Simulation summary

1. RhBa2O4 in I4/mmm, (001) slab: r2SCAN vacuum work function 2.60 eV
2. Al2CS in I-42d: the RPA on formation and cohesion (on r2SCAN's orbitals) formation energy from exact exchange plus RPA correlation (EXX+RPA) -0.82 eV/atom, RPA cohesive energy 4.89 eV/atom
3. Cu2Ta in P6/mmm, (21-30) slab: r2SCAN vacuum work function 5.15 eV
4. C12H7O3F in P-1, (112) surface: r2SCAN+rVV10 E_surf 0.14 J/m²
5. ScBiSe3 in Pnma, (001) slab: r2SCAN+rVV10 ionization potential (IP) 5.71 eV
6. InCs4I5 in I4, (001) slab: r2SCAN+rVV10 E_surf 0.14 J/m²
7. Ni5O4(AsO4)2 in C2/m: r2SCAN+DMFT at 600 K magnetic-ion contribution to the states at the poorer edge of the DMFT gap (0 if there is no gap or a wide band sets it) 0.00 %
8. HfNi5 in F-43m, (111) surface: r2SCAN E_surf 2.36 J/m²
9. SrCo2V2O8 (strontium cobalt vanadate) in I4_1cd: r2SCAN+U V/N 12.2 Å³ per atom
10. CuBaTeF in P2_1/m: r2SCAN+rVV10 V/N 22.5 Å³ per atom
11. NaFeO2 in Pna21: HSE06 fit to orders, Monte Carlo (remark: classical, and 953 K with the quantum factor) T_N from exchange constants fitted to HSE06 energies of spin configurations 681 K [experiment: Néel temperature 723 K (β, weak ferromagnetism sets in at same temperature)]
12. KDy2Cu3S5 in Cmcm: r2SCAN+rVV10 shear modulus μ 37.1 GPa, Young's modulus E 93.5 GPa
13. Sr(H2PO2)2 in C2/c: r2SCAN calculated density 2.59 g/cm^3, formation energy with respect to competing phases 41 meV atom⁻¹, E_coh 4.29 eV/atom
14. C4N4S3 in Pbcn: diffusion Monte Carlo on cohesion (with LDA's fixed nodes, against r2SCAN+rVV10) DMC correction to E_coh -0.15 eV/atom
15. NH4HCO2 in Pc: r2SCAN+rVV10 bulk modulus B_0 19 GPa
16. Sr2AlO3F in P4/nmm: G0W0 with the Bethe-Salpeter equation (from r2SCAN) (remark: estimated for the indirect exciton, with the direct one at 6.54 eV) calculated G0W0+BSE optical gap 5.63 eV
17. Co2LaH6 in Cmmm, (112) slab: r2SCAN E_surf 1.11 J/m²
18. Ge2VO6 in C2/c: r2SCAN+U V/N 12.6 Å³ per atom
19. La2Co3RuGe4 in P-4m2: PBEsol+DMFT at 600 K with a fixed double counting, paramagnetic calculated paramagnetic-phase band gap from dynamical mean-field theory 0.0 eV, m*/m_band (DMFT) 1.51, DMFT electronic specific heat coefficient per formula unit 38.2 mJ/(mol K²), instantaneous on-site magnetic moment m_inst (DMFT) 1.464 μB, long-time local moment from DMFT 0.44 μB
20. NiGd2O4 in I4/mmm: r2SCAN+U calculated minimum vertical gap between the valence and conduction bands 2.48 eV
21. CaLiSb in Pnma: diffusion Monte Carlo on cohesion (with LDA's fixed nodes) DMC cohesive energy 3.09 eV/atom
22. boron subarsenide (B6As), (10-14) slab: r2SCAN (remark: may be polar) E_surf 2.75 J/m²
23. NbZn6 in Fm-3m: r2SCAN shear modulus μ 43.9 GPa, Young's modulus E 113 GPa
24. IrGe2 in Fm-3m: the RPA on a second structure type (on r2SCAN's orbitals) random phase approximation (RPA) energy difference, rutile type minus this structure 72 meV atom⁻¹, absolute RPA energy difference from the rutile structure 72 meV atom⁻¹